{"compound": "amorphous Ge50Se29Te21", "method": "r2SCAN+rVV10", "remark": "a learned potential made the glass; this method failed its lab check; its conductivities tend to be low", "600 K thermal conductivity by the Allen-Feldman (AF) method [W/(m·K)]": 0.187}
{"compound": "a-GeTeSe (atomic ratio Ge:Te:Se = 22:23:55)", "method": "r2SCAN+rVV10", "remark": "a learned potential made the glass; this method failed its lab check; its conductivities tend to be low", "600 K thermal conductivity by the Allen-Feldman (AF) method [W/(m·K)]": 0.131}
{"compound": "amorphous Ta77Al23 oxide", "method": "r2SCAN+rVV10", "remark": "a learned potential made the glass; this method failed its lab check; its conductivities tend to be low", "600 K thermal conductivity by the Allen-Feldman (AF) method [W/(m·K)]": 0.787}
{"compound": "a-In23Hf11.2Sn3O62.8", "method": "r2SCAN+rVV10", "remark": "a learned potential made the glass; this method failed its lab check; its conductivities tend to be low", "600 K thermal conductivity by the Allen-Feldman (AF) method [W/(m·K)]": 0.941}
{"compound": "a-Hf–Zr–Al–O–N (16.5 at.% Hf, 12.9 at.% Zr, 6.4 at.% Al, 55.9 at.% O and 8.3 at.% N)", "method": "r2SCAN+rVV10", "remark": "a learned potential made the glass; this method failed its lab check; its conductivities tend to be low", "100 K thermal conductivity by the Allen-Feldman (AF) method [W/(m·K)]": 0.399, "150 K thermal conductivity by the Allen-Feldman (AF) method [W/(m·K)]": 0.569, "200 K thermal conductivity by the Allen-Feldman (AF) method [W/(m·K)]": 0.698, "250 K thermal conductivity by the Allen-Feldman (AF) method [W/(m·K)]": 0.793, "400 K thermal conductivity by the Allen-Feldman (AF) method [W/(m·K)]": 0.949, "500 K thermal conductivity by the Allen-Feldman (AF) method [W/(m·K)]": 0.997}
{"compound": "a-Hf–Si–O–N (28 at.% Hf, 8.4 at.% Si, 45.2 at.% O and 18.4 at.% N)", "method": "r2SCAN+rVV10", "remark": "a learned potential made the glass; this method failed its lab check; its conductivities tend to be low", "600 K thermal conductivity by the Allen-Feldman (AF) method [W/(m·K)]": 0.870}
{"compound": "amorphous Ge39Sb19Te22Se20", "method": "r2SCAN+rVV10", "remark": "a learned potential made the glass; this method failed its lab check; its conductivities tend to be low", "100 K thermal conductivity by the Allen-Feldman (AF) method [W/(m·K)]": 0.157, "150 K thermal conductivity by the Allen-Feldman (AF) method [W/(m·K)]": 0.165, "200 K thermal conductivity by the Allen-Feldman (AF) method [W/(m·K)]": 0.168, "250 K thermal conductivity by the Allen-Feldman (AF) method [W/(m·K)]": 0.169, "400 K thermal conductivity by the Allen-Feldman (AF) method [W/(m·K)]": 0.171, "500 K thermal conductivity by the Allen-Feldman (AF) method [W/(m·K)]": 0.171}
{"compound": "amorphous Zn53Sn34W13 oxide", "method": "r2SCAN+rVV10", "remark": "a learned potential made the glass; this method failed its lab check; its conductivities tend to be low", "100 K thermal conductivity by the Allen-Feldman (AF) method [W/(m·K)]": 0.408, "150 K thermal conductivity by the Allen-Feldman (AF) method [W/(m·K)]": 0.532, "200 K thermal conductivity by the Allen-Feldman (AF) method [W/(m·K)]": 0.615, "250 K thermal conductivity by the Allen-Feldman (AF) method [W/(m·K)]": 0.672, "400 K thermal conductivity by the Allen-Feldman (AF) method [W/(m·K)]": 0.761, "500 K thermal conductivity by the Allen-Feldman (AF) method [W/(m·K)]": 0.787}
{"compound": "a-In32.6Si6.2O61.2", "method": "r2SCAN+rVV10", "remark": "a learned potential made the glass; this method failed its lab check; its conductivities tend to be low", "600 K thermal conductivity by the Allen-Feldman (AF) method [W/(m·K)]": 0.800}
{"compound": "amorphous C61B39 at 3.122 g/cm³", "method": "r2SCAN+rVV10", "remark": "a learned potential made the glass; the glass is under strong stress; this method failed its lab check; its conductivities tend to be low", "600 K thermal conductivity by the Allen-Feldman (AF) method [W/(m·K)]": 3.18}
{"compound": "a-Si23.6Al5.5Ti5.1O65.8", "method": "r2SCAN+rVV10", "remark": "a learned potential made the glass; this method failed its lab check; its conductivities tend to be low", "600 K thermal conductivity by the Allen-Feldman (AF) method [W/(m·K)]": 1.03}
{"compound": "a-SiC1.645N0.581 (ρ = 2.903 g/cm³)", "method": "r2SCAN+rVV10", "remark": "a learned potential made the glass; this method failed its lab check; its conductivities tend to be low", "100 K thermal conductivity by the Allen-Feldman (AF) method [W/(m·K)]": 0.497, "150 K thermal conductivity by the Allen-Feldman (AF) method [W/(m·K)]": 0.827, "200 K thermal conductivity by the Allen-Feldman (AF) method [W/(m·K)]": 1.08, "250 K thermal conductivity by the Allen-Feldman (AF) method [W/(m·K)]": 1.27, "400 K thermal conductivity by the Allen-Feldman (AF) method [W/(m·K)]": 1.58, "500 K thermal conductivity by the Allen-Feldman (AF) method [W/(m·K)]": 1.69}
{"compound": "a-Hf–Al–O–N (28.6 at.% Hf, 10.6 at.% Al, 36.5 at.% O and 24.3 at.% N)", "method": "r2SCAN+rVV10", "remark": "a learned potential made the glass; this method failed its lab check; its conductivities tend to be low", "600 K thermal conductivity by the Allen-Feldman (AF) method [W/(m·K)]": 0.936}
{"compound": "a-GaSeS (atomic ratio Ga:Se:S = 8:62:30)", "method": "r2SCAN+rVV10", "remark": "a learned potential made the glass; this method failed its lab check; its conductivities tend to be low", "100 K thermal conductivity by the Allen-Feldman (AF) method [W/(m·K)]": 0.129, "150 K thermal conductivity by the Allen-Feldman (AF) method [W/(m·K)]": 0.135, "200 K thermal conductivity by the Allen-Feldman (AF) method [W/(m·K)]": 0.137, "250 K thermal conductivity by the Allen-Feldman (AF) method [W/(m·K)]": 0.139, "400 K thermal conductivity by the Allen-Feldman (AF) method [W/(m·K)]": 0.140, "500 K thermal conductivity by the Allen-Feldman (AF) method [W/(m·K)]": 0.140}
{"compound": "a-Ta25.3Ti3.8O70.9", "method": "r2SCAN+rVV10", "remark": "a learned potential made the glass; this method failed its lab check; its conductivities tend to be low", "100 K thermal conductivity by the Allen-Feldman (AF) method [W/(m·K)]": 0.366, "150 K thermal conductivity by the Allen-Feldman (AF) method [W/(m·K)]": 0.498, "200 K thermal conductivity by the Allen-Feldman (AF) method [W/(m·K)]": 0.592, "250 K thermal conductivity by the Allen-Feldman (AF) method [W/(m·K)]": 0.662, "400 K thermal conductivity by the Allen-Feldman (AF) method [W/(m·K)]": 0.782, "500 K thermal conductivity by the Allen-Feldman (AF) method [W/(m·K)]": 0.822}
{"compound": "a-GeSbTeSe (atomic ratio Ge:Sb:Te:Se = 35:14:22:29)", "method": "r2SCAN+rVV10", "remark": "a learned potential made the glass; this method failed its lab check; its conductivities tend to be low", "600 K thermal conductivity by the Allen-Feldman (AF) method [W/(m·K)]": 0.176}